layered hexagonal (held flat) Al0.75Sc0.25N with Be on 2.08% of the cation sites and O on 2.08% of the anion sites, stress-free, one quasi-random Al35Sc12BeN47O cell by r2SCAN+rVV10 => average QTAIM atomic charge of Al 2.52 e, average QTAIM atomic charge of Sc 1.88 e, average QTAIM atomic charge of Be 1.75 e, average QTAIM atomic charge of N -2.36 e, average QTAIM atomic charge of O -1.67 e
Ca/Zr co-substituted AlN in the layered hexagonal phase, kept flat, with cation-site fractions of 8.33% and 8.33%, respectively, -2% biaxial strain relative to the wurtzite phase's (0001) plane, one Al40Ca4Zr4N48 SQS cell by r2SCAN+rVV10 => average QTAIM atomic charge of Al 2.51 e, average QTAIM atomic charge of Ca 1.35 e, average QTAIM atomic charge of Zr 2.31 e, average QTAIM atomic charge of N -2.40 e
Mg/Hf co-doped rocksalt Al0.67Sc0.33N with 4.17% Mg and 4.17% Hf on the cation sites, cell and ions relaxed to zero stress, single Al28Sc16Hf2Mg2N48 SQS cell by r2SCAN+rVV10 => average QTAIM atomic charge of Al 2.52 e, average QTAIM atomic charge of Sc 1.89 e, average QTAIM atomic charge of Mg 1.71 e, average QTAIM atomic charge of Hf 2.41 e, average QTAIM atomic charge of N -2.27 e
HfO2 (polar orthorhombic, No. 29) doped with Al and Nb on 6.25% and 6.25% of the cation sites respectively, coherent with the (001) plane of the polar phase at 0% biaxial strain, in its own most stable orientation, one SQS supercell (Hf28Al2Nb2O64) by r2SCAN+rVV10 => average QTAIM atomic charge of Al 2.60 e, average QTAIM atomic charge of Hf 2.73 e, average QTAIM atomic charge of Nb 2.88 e, average QTAIM atomic charge of O -1.36 e
zinc blende AlN co-doped with 8.33% Ga and 8.33% Y on the cation sites, cell and ions relaxed to zero stress, single Al40Ga4Y4N48 SQS cell by r2SCAN+rVV10 => average QTAIM atomic charge of Al 2.49 e, average QTAIM atomic charge of Y 1.95 e, average QTAIM atomic charge of Ga 1.60 e, average QTAIM atomic charge of N -2.37 e
zinc blende AlN co-doped with 16.7% Ga and 16.7% La on the cation sites, cell and ions relaxed to zero stress, single Al32Ga8La8N48 SQS cell by r2SCAN+rVV10 => average QTAIM atomic charge of Al 2.48 e, average QTAIM atomic charge of La 1.80 e, average QTAIM atomic charge of Ga 1.59 e, average QTAIM atomic charge of N -2.22 e
Ca/Hf co-substituted AlN in the layered hexagonal phase, kept flat, with cation-site fractions of 16.7% and 16.7%, respectively, +2% biaxial strain relative to the wurtzite phase's (0001) plane, one Al32Ca8Hf8N48 SQS cell by r2SCAN+rVV10 => average QTAIM atomic charge of Al 2.50 e, average QTAIM atomic charge of Ca 1.38 e, average QTAIM atomic charge of Hf 2.32 e, average QTAIM atomic charge of N -2.29 e
cation–anion co-doped tetragonal HfO2 (P42/nmc) with Al on 3.12% of cation sites and H on 1.56% of anion sites, cell and ions relaxed to zero stress, single Hf31AlO63H SQS cell by r2SCAN+rVV10 (remark: the tetragonal cell is distorted, and is tetragonal only on average) => average QTAIM atomic charge of Al 2.59 e, average QTAIM atomic charge of Hf 2.73 e, average QTAIM atomic charge of O -1.38 e, average QTAIM atomic charge of H -0.63 e
layered hexagonal polymorph of AlN (kept unbuckled) with yttrium on 8.33% of all metal sites (those of one basal plane filled before the adjacent plane is started), Al44Y4N48 cell at its equilibrium lattice parameters by r2SCAN+rVV10 => average QTAIM atomic charge of Al 2.52 e, average QTAIM atomic charge of Y 1.94 e, average QTAIM atomic charge of N -2.47 e
zinc-blende phase of AlN in which calcium substitution for 6.25% of the cations is compensated by vacancies on 2.08% of the nitrogen sublattice, cell and ions relaxed to zero stress, single Al45Ca3N47 SQS cell by r2SCAN+rVV10 => average QTAIM atomic charge of Al 2.48 e, average QTAIM atomic charge of Ca 1.39 e, average QTAIM atomic charge of N -2.47 e
rock-salt phase of AlN containing 2.08 at.% Si (cation basis) and 2.08 at.% C (anion basis), cell and ions relaxed to zero stress, single Al47SiCN47 SQS cell by r2SCAN+rVV10 => average QTAIM atomic charge of Al 2.54 e, average QTAIM atomic charge of Si 3.10 e, average QTAIM atomic charge of N -2.54 e, average QTAIM atomic charge of C -3.18 e
Sr/Ti co-doped rocksalt AlN with 4.17% Sr and 4.17% Ti on the cation sites, cell and ions relaxed to zero stress, single Al44Sr2Ti2N48 SQS cell by r2SCAN+rVV10 => average QTAIM atomic charge of Al 2.54 e, average QTAIM atomic charge of Ti 2.11 e, average QTAIM atomic charge of Sr 1.35 e, average QTAIM atomic charge of N -2.47 e
flat-held layered hexagonal Al0.75Sc0.25N containing As substituents on 8.33% of anion sites, cell and ions relaxed to zero stress, single Al36Sc12N44As4 SQS cell by r2SCAN+rVV10 => average QTAIM atomic charge of Al 2.49 e, average QTAIM atomic charge of Sc 1.85 e, average QTAIM atomic charge of N -2.36 e, average QTAIM atomic charge of As -2.02 e
zinc blende AlN co-doped with 16.7% Zn and 16.7% Ge on the cation sites, cell and ions relaxed to zero stress, single Al32Zn8Ge8N48 SQS cell by r2SCAN+rVV10 => average QTAIM atomic charge of Al 2.49 e, average QTAIM atomic charge of Ge 2.05 e, average QTAIM atomic charge of Zn 1.09 e, average QTAIM atomic charge of N -2.19 e
rock salt AlN with Mg on 16.7% of the cation sites and Ge on 16.7% of the cation sites, stress-free, one quasi-random Al32Mg8Ge8N48 cell by r2SCAN+rVV10 => average QTAIM atomic charge of Al 2.54 e, average QTAIM atomic charge of Ge 2.17 e, average QTAIM atomic charge of Mg 1.72 e, average QTAIM atomic charge of N -2.34 e